Task: estimate the r2SCAN+rVV10 result for an O vacancy near the interface of amorphous Al2O3 on amorphous InGaZnO4 (2.4 Å into the amorphous InGaZnO4 from interface 1, total charge 0, reaction: the O vacancy + H2 → 2 H on its cations) (remark: one path at one site in one model; the H2 is bound to the site; may include a change elsewhere in the stack; not checked against measurements).
Answer: energy at the top of the minimum-energy path relative to the unreacted neutral site and isolated H$_{2}$ 0.94 eV and relative energy of the final state (zero: separated neutral site and H$_{2}$ gas molecule) -0.58 eV

Q: What does optB88-vdW//r2SCAN+rVV10 give for the reaction C4H9S* + NH3 → BuSH + NH2* at a full inhibitor layer of butanethiol (bound by BuSH → C4H9S* + ½ H2; 5.7 per nm²) on pristine Ru(0001) (1.57 nm² cell) (remark: r2SCAN+rVV10 missed its lab check on layers' densities and losses; a higher saddle may lie on the way; includes a rearrangement of the surface)?
A: The E$_{a}$ from the adsorbed state is 1.31 eV.

Q: What does DFT (PBEsol) give for Si on Hf's site in a stack of monoclinic HfO2(010) between TiN(001) electrodes with 7.5 more O per nm² (3.4 Å from the electrode's outer plane at interface 1, in the monoclinic HfO2, at a site bonded to 7 O, 9.4×10¹³ per cm²) (remark: one site in one model; the defect moves or rebonds away from this site; includes a wider rearrangement of the stack; not checked against measurements)?
A: The formation energy with the Fermi level aligned to that of the electrode, using Si and hcp Hf as reference states is 3.27 eV.

Q: What does PBEsol on r2SCAN geometries give for the I2 stacking fault on (0001) in a random wurtzite Ga0.917B0.083N alloy (without segregation) (remark: the same calculation in r2SCAN missed its lab check; one plane may not have kept its fault)?
A: The specific fault energy is 29.5 mJ/m².

Q: What does RPBE//rev-vdW-DF2 give for the CF$_{3}$C(O)$_{2}$CHC(O)CF(O)O adsorbate on Cu(111) (remark: the same calculation in rev-vdW-DF2 missed its lab check)?
A: The E$_{f}$ (vs. H$_{2}$O(g), CH$_{4}$(g), HF(g), H$_{2}$(g)) is 15.27 eV.

Task: estimate the LAK on r2SCAN geometries result for an H atom (of a hydroxyl; nearest O at 0.984 and 1.99 Å; its O has Ga at 2.05 Å (which has 5 O), Zn at 2.12 Å (5 O), In at 2.22 Å (5 O)) at interstitial H (charge +1; as a hydroxyl; nearest metals Zn at 2.6 Å, Ga at 2.7 Å, Zn at 2.8 Å, Zn at 2.8 Å and In at 2.9 Å) in amorphous 5:1:6 indium-gallium-zinc oxide (remark: such values missed their lab check, which had only other elements; a learned potential made the glass).
Answer: ²H NMR quadrupolar coupling parameter C_Q 0.241 MHz and EFG asymmetry parameter η 0.03

Q: What does HSE06 on r2SCAN geometries give for an O atom (neighbours Zn at 2.02 Å (which has 3 O), In at 2.05 Å (4 O), In at 2.07 Å (5 O); 2.37 Å from the defect) at an O vacancy holding two H (charge +1; as two H on metals; the missing O was bonded to 1 In and 3 Zn; nearest metals Zn at 1.8 Å, Zn at 1.9 Å, Zn at 2.1 Å, In at 2.6 Å and Ga at 3.2 Å) in amorphous 1:1:4 indium-gallium-zinc oxide (remark: a learned potential made the glass; this form is never the stable one in HSE06)?
A: The ¹⁷O isotropic hyperfine coupling constant is -46.2 MHz, the smallest-magnitude principal value of the ¹⁷O hyperfine tensor is -29.6 MHz, the ¹⁷O hyperfine principal value (intermediate in magnitude) is -29.9 MHz and the largest-magnitude principal value of the ¹⁷O hyperfine tensor is -79.1 MHz.

Task: estimate the r2SCAN meta-GGA result for interstitial B in diamond cubic Si (Fd-3m) (charge +1, C3v symmetry, local vibrational mode: the only one).
Answer: Δω$_{harm}$ (¹¹B→¹⁰B at defect B) 30.1 cm⁻¹ and harmonic frequency shift on substituting ³⁰Si for ²⁸Si at a neighboring site 2.02 Å from the defect B atom -2.3 cm⁻¹

Task: estimate the LAK on r2SCAN geometries result for an O vacancy (charge +1; the missing O was bonded to 3 Ga and 1 Zn; nearest metals Ga at 1.7 Å, Ga at 2.1 Å, Ga at 2.1 Å, Zn at 2.7 Å and Ga at 3.5 Å) in amorphous Ga-Zn-O with Ga:Zn = 5:1 (remark: not checked against measurements; a learned potential made the glass; this form is never the stable one in HSE06).
Answer: root-mean-square width of the entire electron spin resonance spectrum arising from indium, gallium and hydrogen hyperfine interactions 64.1 mT, RMS field spread σ$_{B}$ of the whole In, Ga and H EPR hyperfine pattern about its center of gravity (largest single-nucleus contribution excluded) 8.0 mT and participation ratio (PR) of the spin density as a fraction of a roughly 170-atom cell 0.044

Q: What does scalar-relativistic r2SCAN give for the Sb + Tl system (two neutral atoms in free space) (lowest electronic state found, spin-unrestricted)?
A: The S² expectation value at an internuclear distance of 2.6 Å is 2.01.

Q: What does transition-state theory on rev-vdW-DF2//r2SCAN+rVV10 (no better than guessing on published processes) give for the initial uptake of MoCl5 after the inhibitor pyrrole (100 Pa; a layer with a one-molecule gap in each cell wherever it stays) on bare Mo(110) versus amorphous SiO2 with 4.1 OH per nm² (precursor at 10 Pa) (remark: this method missed its lab check on sticking probabilities; first steps on ideal surfaces, not a film's selectivity; one patch of a glass that a learned potential made; the limits are for a further step that takes 1 s or no time; the slab has a lower form; this approach missed its lab check on selectivity; uptake on Mo(110) is rough; uptake on SiO2 is rough)?
A: The lower estimate of log10 of the relative uptake rate, Mo(110) vs. SiO$_{2}$, at T = 550 °C is 1.6 and the upper bound of log_10(r_Mo(110)/r_SiO$_{2}$), r = uptake rate, at 550 °C is 2.8.

Q: What does LAK on r2SCAN geometries give for InAs (F-43m) with S replacing 3.12% of the As atoms (5.6×10²⁰ cm⁻³) (periodic array of neutral dopants, at the undoped r2SCAN+rVV10 lattice, no spin-orbit coupling) (remark: the same calculation in HSE06 missed its lab check)?
A: The ΔE$_{BM}$ (pristine host, rigid-band model, equal electron density) is 1.291 eV, the optical effective mass for the same electron doping modeled by a rigid Fermi-level shift in the undoped host is 0.251 m₀ and the unscreened plasma energy E$_{p}$ for an equal density of conduction electrons in the frozen band structure of the undoped crystal is 1.75 eV.

Q: What does r2SCAN+rVV10 give for the reaction Si-O + HBr → Si-Br + H-O of one molecule with one Si-O bond in OSG (SiCOH) with one methyl group per Si atom (modeled as Si$_{22}$C$_{22}$O$_{33}$H$_{66}$) (at one 1.64 Å bond picked for a low transition state, with the attacked Si bonded to O at 1.61, O at 1.64, O at 1.64 and C at 1.84 Å, and the leaving O to 2 Si at an angle of 127° to the bond) (remark: not checked against measurements; the glass is a bond-switching model)?
A: The reactant complex energy with respect to the isolated molecule and the empty glass is -0.49 eV.

Q: What does HSE06 at r2SCAN's lattice give for the $\mathrm{H_{i}}$-$\mathrm{Be_{Ga}}$ complex in monoclinic gallia (charge +1, at a 4-fold site of Ga, C1 symmetry, local vibrational mode: the 2nd highest of 3, a bend or wag of H across its bond to O)?
A: The harmonic vibrational frequency is 1024 cm⁻¹.

Task: estimate the B3LYP-D4/C-PCM result for the aqueous cleavage of the Si-O bond of Si(OSiH3)3-OH (a cluster model of SiO2) by F⁻ (3 further explicit waters, etchant at 1 mol/L, associative path) (remark: this method missed its lab check).
Answer: ΔG(lower → upper point) at T = 25 °C using the barrier-determining pair from ωB97M-V 97.8 kJ mol⁻¹

Task: estimate the HSE06 hybrid DFT result for F on O's site in amorphous In-Ga-Zn oxide (In:Ga:Zn = 2:1:3) (at an O site originally bonded to Zn at 1.85 Å, Zn at 2.10 Å, In at 2.15 Å) (remark: a learned potential made the glass; not checked against measurements; one site in one model).
Answer: energy of the oxygen vacancy filling reaction with half a molecule of F$_{2}$ (defect charge 0 unfilled and +1 filled, Fermi level at the conduction band minimum, negative if favoured) -4.45 eV and energy of the oxygen vacancy filling reaction with half a molecule of F$_{2}$ (defect charge +2 unfilled and +1 filled, Fermi level at the conduction band minimum, negative if favoured) -4.30 eV